Simulation summary

Within r2SCAN meta-GGA, Nb5WOs2 [R-3m] is found to have a bulk modulus B of 249 GPa.

Within r2SCAN meta-GGA, lithium perrhenate [I41cd] is found to have a bulk modulus B of 32 GPa.

Within r²SCAN+rVV10, SrCaI4 [P212121] is found to have a bulk modulus B of 23 GPa.

TiVO4 [C2/m] was studied in r²SCAN+U, where its bulk modulus B equals 193 GPa.

KNaTiGeO5 [P4/nmm] was studied in r2SCAN meta-GGA, where its bulk modulus B equals 90 GPa.

Sm18Si4As17 [R-3m] was studied in r2SCAN meta-GGA, where its bulk modulus B equals 79 GPa.

CsSc2Hf2N5 [R-3m] was studied in r2SCAN meta-GGA, where its bulk modulus B equals 160 GPa.

LiZn2AlO4 [Pmn21] was studied in r²SCAN+rVV10, where its bulk modulus B equals 125 GPa.